DFT-PBEsol run on CaGaAl2, (001) surface slab, about 11 Å thick, orientation given in the ordered crystal's axes, with magnesium in place of the outermost aluminum (remark: doubtful) finished: DOS near E_F (about ±0.2 eV) = 0.355 states/eV per atom
DFT-PBEsol run on (11-20)-oriented RuNi surface [P3m1, #156], 7.9 Å thick film finished: DOS near E_F (about ±0.2 eV) = 1.690 states/eV per atom